Compound; Case; Functional; Remark; Result
Si adatom on the Rh(111) surface with an initial SiCl areal density of 7.0 nm⁻²; 1.01 nm² surface supercell; RPBE//rev-vdW-DF2; the same calculation in rev-vdW-DF2 missed its lab check on clean surfaces; "reaction energy of formation from gaseous SiH₄ and gaseous H₂ -0.64 eV; change in adsorbate binding energy from the clean surface (positive = weakened, negative = strengthened) 0.41 eV"
SiCH3 adsorbed on Ru(0001); -; RPBE//rev-vdW-DF2; the same calculation in rev-vdW-DF2 missed its lab check; formation energy w.r.t. CH₄(g) + SiH₄(g) + H₂(g) -1.00 eV
Ta(N(CH3)2)4(NH3) adsorbed on N-terminated ε-TaN(10-11); -; optB88-vdW//rev-vdW-DF2; "the same calculation in rev-vdW-DF2 missed its lab check; some starts fell apart, so it may be short-lived"; formation energy (reference phases: Ta(s), CH₄(g), NH₃(g), H₂(g)) 2.78 eV
CH₃CH on Al-terminated Al₃Ti(110); -; r2SCAN+rVV10//rev-vdW-DF2; the same calculation in rev-vdW-DF2 missed its lab check; reaction energy of formation from gaseous CH₄ and gaseous H₂ 1.78 eV
CCHCHCH(C)O_ads on iridium (211); -; optB88-vdW//rev-vdW-DF2; the same calculation in rev-vdW-DF2 missed its lab check; formation energy w.r.t. CH₄(g) + H₂O(g) + H₂(g) 5.06 eV
Al(CH2CHCH2)(C2H5) adsorbed on Al/Ni-terminated NiAl(110); -; rev-vdW-DF2; this method missed its lab check; formation energy, ΔE_form, using solid Al, CH₄ gas and H₂ gas as references 3.28 eV
N_O in amorphous In-Ga oxide (In:Ga = 1:5); site: O, original coordination: 2 Ga (1.87, 1.94 Å) + 1 In (2.16 Å), Fermi level: CBM, reference states: ½N₂ and ½O₂; HISS; "a learned potential made the glass; not checked against measurements, and a related check on crystals missed; one site in one model"; formation energy in charge state -1 2.60 eV
Cl_O defect in amorphous InGaZnO₄ with a low mass density of 5.24 g cm⁻³; site: O, original coordination: 2 Ga (1.84, 1.84 Å) + 1 Zn (2.04 Å), Fermi level: CBM, reference states: ½Cl₂ and ½O₂; HSE06 (relaxed in HSE06); "a learned potential made the glass; not checked against measurements; one site in one model"; "formation energy in charge state +1 1.95 eV; formation energy in charge state -1 3.36 eV"
O interstitial in amorphous In-Ga-Zn-O (In:Ga:Zn = 1:2:1); at a site where it rests at charge 0 as a peroxide ion, with O bonded to Ga at 1.93 Å, Zn at 2.11 Å, and O bonded to Ga at 1.93 Å, In at 2.23 Å, Fermi level at the conduction band minimum, against ½O2; DD-PBE0; "a learned potential made the glass; not checked against measurements, and a related check on crystals missed; a single hole may be bound too weakly; one site in one model"; formation energy in charge state -1 -0.27 eV
CH₂C adsorbate on the Si termination of HfSi(210) (axis convention b < c < a); -; rev-vdW-DF2; this method missed its lab check; reaction energy of formation from gaseous CH₄ and gaseous H₂ 2.07 eV
BH_ads on molybdenum (111); -; optB88-vdW//rev-vdW-DF2; the same calculation in rev-vdW-DF2 missed its lab check; reaction energy of formation from gaseous BH₃ and gaseous H₂ -1.65 eV
CCCHCC(ads) on RhAl(110) with Al/Rh termination; -; r2SCAN+rVV10//rev-vdW-DF2; the same calculation in rev-vdW-DF2 missed its lab check; reaction energy of formation from gaseous CH₄ and gaseous H₂ 9.04 eV
molecular H₂ trapped interstitially in an amorphous In/Ga/Zn oxide, In:Ga:Zn = 5:1:3; average over void-adjacent sites, EF = EC, referenced to gas-phase H₂; HISS; "a learned potential made the glass; not checked against measurements"; E_f(intact H₂, q = 0) 0.26 eV
SiBr2N(CH3)2 adsorbed on Si-terminated tetragonal MoSi2(112); -; rev-vdW-DF2; this method missed its lab check; formation energy referenced to gas-phase CH₄, NH₃, SiH₄, HBr and H₂ -1.98 eV
Mo(CO)₄* on the Mo/N-terminated β-Mo₂N(001) surface; -; r2SCAN+rVV10//rev-vdW-DF2; "the same calculation in rev-vdW-DF2 missed its lab check; a bond is so stretched that an adsorbate may be little more than its pieces; a ligand is bound by another atom than usual"; formation energy (reference phases: Mo(s), CH₄(g), H₂O(g), H₂(g)) 5.50 eV
interstitial Cl in amorphous In2O3; at a site where it rests at charge -1 as a chloride ion, with Cl bonded to In at 2.67 Å, In at 2.84 Å, In at 2.87 Å, In at 2.88 Å, Fermi level at the conduction band minimum, against ½Cl2; r²SCAN; "a learned potential made the glass; not checked against measurements; one site in one model"; formation energy in charge state -1 -0.46 eV
molecular N₂ trapped interstitially in an amorphous In/Ga/Zn oxide, In:Ga:Zn = 3:1:1; average over void-adjacent sites, EF = EC, referenced to gas-phase N₂; HSE06; "a learned potential made the glass; not checked against measurements; without dispersion"; formation energy in charge state 0 1.22 eV
SiHF adsorbed on Si-terminated C54-TiSi2(111); -; RPBE//rev-vdW-DF2; the same calculation in rev-vdW-DF2 missed its lab check; formation energy w.r.t. HF(g) + SiH₄(g) + H₂(g) -1.10 eV
O-O dimer formed by self-trapped holes (peroxide, defect charge +2) in an amorphous oxide with cation ratio In:Ga:Zn = 1:1:2; on atoms within a few Å of an O site at the top of the valence band, originally bonded to Zn at 1.93 Å, Zn at 1.97 Å, Zn at 1.98 Å, Zn at 2.04 Å, Fermi level at the conduction band minimum, against the perfect film; r²SCAN; "a learned potential made the glass; not checked against measurements, and a related check on crystals missed; one site in one model; the holes would rather be in the valence band"; formation energy in charge state +2 3.05 eV
surface-bound Co(CH₃N(CH₂)CH₂CH₂N(CH₃)CH₃)Cl₂ on CoSi₂(111) with silicon termination; -; r2SCAN+rVV10//rev-vdW-DF2; the same calculation in rev-vdW-DF2 missed its lab check; formation energy referenced to solid Co and gas-phase CH₄, NH₃, HCl and H₂ 3.67 eV
O interstitial in amorphous In-Ga-Zn-O (In:Ga:Zn = 1:4:1); at a site where it rests at charge 0 as a peroxide ion, with O bonded to Ga at 2.06 Å, In at 2.26 Å, Zn at 2.29 Å, and O bonded to Ga at 1.97 Å, In at 2.17 Å, Fermi level at the conduction band minimum, against ½O2; HSE06; "a learned potential made the glass; not checked against measurements, and a related check on crystals missed; a single hole may be bound too weakly; one site in one model"; formation energy in charge state -1 0.71 eV
Ir(CH₂CHCH₂)(ads) on IrAl(110) with Al/Ir termination; -; r2SCAN+rVV10//rev-vdW-DF2; the same calculation in rev-vdW-DF2 missed its lab check; formation energy, ΔE_form, using solid Ir, CH₄ gas and H₂ gas as references 3.29 eV
Si2 adsorbed on Al-terminated γ-TiAl(110); -; RPBE//rev-vdW-DF2; the same calculation in rev-vdW-DF2 missed its lab check; reaction energy of formation from gaseous SiH₄ and gaseous H₂ -0.49 eV
NH(ads) on CoSi(100) with Co/Si termination; -; RPBE//rev-vdW-DF2; the same calculation in rev-vdW-DF2 missed its lab check; reaction energy of formation from gaseous NH₃ and gaseous H₂ 0.37 eV
V_O near the SiO₂/Si₀.₅Ge₀.₅(001) interface, Si₀.₅Ge₀.₅ strained to Si; molecular O₂ reference state, Fermi level at Ev of Si₀.₅Ge₀.₅, site bonded to 2 Si lying 2.7 Å into amorphous SiO₂ from interface 1; HISS; "one site in one model; not checked against measurements"; "defect formation energy in charge state +1 9.09 eV; defect formation energy in charge state 0 5.90 eV"
a Ge vacancy near the interface of pseudomorphic Si0.5Ge0.5 on Si(001); 4.9 Å into the Si0.5Ge0.5 from interface 1, at a site bonded to 2 Ge + 2 Si, Fermi level at the VBM of Si0.5Ge0.5, against Ge; HISS; "one site in one model; not checked against measurements"; "defect formation energy in charge state 0 3.77 eV; defect formation energy in charge state -1 4.29 eV; defect formation energy in charge state -2 5.09 eV"
SiH2N(C(CH3)(NCH(CH3)2))(CH(CH3)2) adsorbed on Ni-terminated δ-Ni2Si(100) (axes b < a < c); -; optB88-vdW//rev-vdW-DF2; the same calculation in rev-vdW-DF2 missed its lab check; formation energy w.r.t. CH₄(g) + NH₃(g) + SiH₄(g) + H₂(g) 3.63 eV
CHCC adsorbed on Si-terminated ZrSi2(021) (axes c < a < b); -; optB88-vdW//rev-vdW-DF2; the same calculation in rev-vdW-DF2 missed its lab check; reaction energy of formation from gaseous CH₄ and gaseous H₂ 3.61 eV
an O vacancy near the interface of Hf0.5Zr0.5O2/SiO2 on Si(001); 2.3 Å into the amorphous SiO2 from interface 3, the second interface of SiO2 with Hf0.5Zr0.5O2, at a site bonded to 2 Si, Fermi level at the VBM of Si, against O2 molecules; HISS; "one site in one model; not checked against measurements"; defect formation energy in charge state 0 6.05 eV
interstitial H near the interface of Si3N4 on Si(001); 1.5 Å into the amorphous Si3N4 from interface 1, bonded to 1 N at charge +1, bonded to 1 Si at charge -1, Fermi level at the VBM of Si, against H2 molecules; HSE06; "one site in one model; not checked against measurements"; "defect formation energy in charge state +1 -0.39 eV; defect formation energy in charge state -1 1.45 eV"
Ga on As's site near the interface of pseudomorphic Al0.25Ga0.75As on GaAs(001); 4.9 Å into the Al0.25Ga0.75As from interface 1, at a site bonded to 1 Al + 3 Ga, Fermi level at the VBM of GaAs, against α-Ga and grey As; HSE06; "one site in one model; not converged with the cell's size; a hybrid's energy for a metal is a doubtful reference; not checked against measurements"; defect formation energy in charge state +2 3.12 eV
a-HfO₂/a-In₂O₃ interface with a nearby oxygen vacancy; 2.6 Å into the a-In₂O₃ layer from interface 2, bonded to 4 In, EF at EV(a-In₂O₃), reference: O₂ molecules; HSE06; "one site in one model; not converged with the cell's size; a lower structure may be missing; not checked against measurements"; defect formation energy in charge state +2 -3.44 eV